* Na2AuBi3ZrS8 (space group C2/m), on the lattice of Na2AgBi3ZrS8: HSE06 calculated direct gap E<sub>g</sub>,dir 1.644 eV
* CoNi<sub>2</sub>Pd (space group P4/mmm, tetragonal): WC total magnetic moment per atom 0.82 μB per atom
* Ir<sub>5</sub>NiGe<sub>4</sub> (space group Pm, monoclinic): LDA N(E) within ~0.2 eV of E<sub>F</sub> 0.747 states/eV per atom
* SrRh<sub>2</sub>O<sub>6</sub> (space group P-31m, trigonal): WC atomic volume 13.6 Å^3/atom